First-principles data

Ru2Al3 [I4/mmm]; MACE-MPA-0 (machine-learned potential); E_f: -0.7 eV per atom
NaLaW2Se8 [I-4]; PBE (remark: doubtful: it includes the strain energy of another functional's geometry); E_f: -0.6 eV per atom